Calculated properties

crystal  symmetry  system  method  result
orthorhombic intermetallic HfIrCu  Cmcm, orthorhombic  (010) plane strained biaxially by +0.8%  HSE06  min. optical phonon freq. at Γ (imag. as negative) 81.51 cm-1
omega-Nb  -  uniaxial strain ∥ [1-100]: -1.5%  GFN1-xTB (tight binding)  min. optical phonon freq. at Γ (imag. as negative) -118.2 cm-1
RbLi2YCl6  R-3  -  r2SCAN  min. optical phonon freq. at Γ (imag. as negative) 48.47 cm-1
monoclinic InGa3P2As2  Cm, monoclinic  -  r2SCAN  min. optical phonon freq. at Γ (imag. as negative) 61.90 cm-1
trigonal mercury oxide HgO  P3_221, trigonal  uniaxial strain ∥ [0001]: +1.6%  r²SCAN+D3(BJ)  min. optical phonon freq. at Γ (imag. as negative) 38.10 cm-1
Cd5S3Se2  I-4m2  -2% uniaxial strain along [001]  Stillinger-Weber (force field)  min. optical phonon freq. at Γ (imag. as negative) 62.77 cm-1
ZrRhAl2  Cmcm  -  PET-OMat-S (machine-learned potential)  min. optical phonon freq. at Γ (imag. as negative) 110.2 cm-1
monoclinic strontium vanadium oxide SrV2O6  C2/m, monoclinic  under an applied pressure of 6 GPa  r²SCAN+D3(BJ)  min. optical phonon freq. at Γ (imag. as negative) 108.7 cm-1; ⟨ε_∞⟩ 4.905; mean long-wavelength refractive index 2.215